V_O with added Cl near the a-SiO2/a-InGaZnO4 interface, 3.3 Å into the amorphous InGaZnO4 from interface 1 by r²SCAN (remark: one site in one model; includes a wider rearrangement of the stack; a lower structure may be missing; not checked against measurements) → binding energy with respect to atomic Cl (positive = exothermic binding) at EF = EV of amorphous InGaZnO4 0.38 eV, Eb(Cl) at EF = midgap of a-InGaZnO4 (vs. free Cl atom, Eb > 0 means bound) 1.14 eV, E_bind of Cl (isolated-atom reference, positive = stable against loss of the atom), EF at the amorphous InGaZnO4 CBM 1.89 eV